With DFT (PBEsol), we obtain for the (001) surface of La3Pt2Si4 (space group C2/m) (8.3 Å film) a DOS within ~0.2 eV of E_F of 0.853 states/eV per atom. Calculations on a thin (100)-oriented layer of Pt-Zn compound PtZn3 (t ≈ 8 Å, outermost Pt atoms replaced with Co) with hybrid DFT (HSE06) (remark: doubtful) yield a DOS within ~0.2 eV of E_F of 0.199 states/eV per atom, a spin polarisation in the vicinity of the Fermi level of -0.91 % and a largest on-site spin moment of 1.990 Bohr magnetons. With DFT (PBEsol), we obtain for the (110) face of Eu-Hg compound EuHg (space group Pm-3m) (10.7 Å slab) (remark: doubtful) a DOS within ~0.2 eV of E_F of 1.614 states/eV per atom. With r2SCAN+rVV10, we obtain for palladium nickel telluride (Pd2NiTe2) (space group Ibam) a DOS within ~0.2 eV of E_F of 0.585 states/eV per atom. With optPBE-vdW, we obtain for the (100) surface of HfRh2Al5 (space group I4/mmm) (6.1 Å film) a DOS within ~0.2 eV of E_F of 0.673 states/eV per atom. With r2SCAN+rVV10, we obtain for the (100) face of SrCo2GeP (space group I4mm) (5.7 Å slab) a DOS within ~0.2 eV of E_F of 0.686 states/eV per atom. Calculations on the (100) surface of SrNi2P2 (space group I4/mmm) (15.6 Å film) with r2SCAN-L yield a DOS within ~0.2 eV of E_F of 0.655 states/eV per atom. With hybrid DFT (HSE06), we obtain for niobium tungsten aluminum nitride (NbW2AlN4) (space group P3m1) a DOS within ~0.2 eV of E_F of 0.253 states/eV per atom. With DFT (PBEsol), we obtain for the (010) surface of Mg2Y3Au3In (space group Amm2) (19.5 Å film) a DOS within ~0.2 eV of E_F of 0.786 states/eV per atom. Calculations on the (100) face of Ta-W-Mo compound TaWMo4 (space group Cmmm) (6.7 Å slab) with DFT (PBEsol) yield a DOS within ~0.2 eV of E_F of 1.081 states/eV per atom. With TM, we obtain for the (110) face of Hf-Zr-Ga compound HfZrGa2 (space group I41md) (8.1 Å slab) a DOS within ~0.2 eV of E_F of 0.835 states/eV per atom. With DFT (r2SCAN), we obtain for InGa4As3Sb2 (space group R3m) a DOS within ~0.2 eV of E_F of 0.021 states/eV per atom.